Computed values

β-Si3N4 (P63/m), Mn on Si's site, charge -1, spin 2, about Cs symmetry, nucleus: Si with 4 N at 1.67 to 1.75 Å, 3.08 Å from the atom with the most spin, mean of 4 alike | hybrid DFT (HSE06) (remark: the isotropic part lacks core polarization) | ²⁹Si A-tensor principal component of least magnitude: -3.50 MHz | intermediate-magnitude principal value of the ²⁹Si hyperfine tensor: -4.05 MHz | ²⁹Si A-tensor eigenvalue of greatest magnitude: -5.47 MHz
diamond cubic Si (Fd-3m), B on Si's site next to interstitial Co, charge 0, spin 1, about C3v symmetry, nucleus: Si with 4 Si at 2.35 to 2.37 Å, 4.4 Å from the atom with the most spin, mean of 6 alike | hybrid DFT (HSE06) (remark: the isotropic part lacks core polarization) | ²⁹Si A-tensor principal component of least magnitude: -3.75 MHz | intermediate-magnitude principal value of the ²⁹Si hyperfine tensor: -3.90 MHz | ²⁹Si A-tensor eigenvalue of greatest magnitude: -5.16 MHz
4H-SiC (P63mc), Ge on Si's site next to a vacancy of C, 4H polytype, charge -1, spin 1/2, on the hexagonal site of C and the hexagonal site of Si, about C1 symmetry, nucleus: Si with 3 C at 1.88 to 1.91 Å, with the most spin | hybrid DFT (HSE06) (remark: the isotropic part lacks core polarization) | ²⁹Si A-tensor principal component of least magnitude: -394 MHz | intermediate-magnitude principal value of the ²⁹Si hyperfine tensor: -397 MHz | ²⁹Si A-tensor eigenvalue of greatest magnitude: -532 MHz
alpha-quartz SiO2 (P3221), Ge on Si's site next to a vacancy of O, charge -1, spin 1/2, about C1 symmetry, nucleus: Si with 3 O at 1.64 to 1.66 Å and 1 Ge at 2.62 Å, 2.62 Å from the atom with the most spin | hybrid DFT (HSE06) (remark: a lower, rearranged state exists; the isotropic part lacks core polarization) | ²⁹Si A-tensor principal component of least magnitude: -929 MHz | intermediate-magnitude principal value of the ²⁹Si hyperfine tensor: -932 MHz | ²⁹Si A-tensor eigenvalue of greatest magnitude: -1029 MHz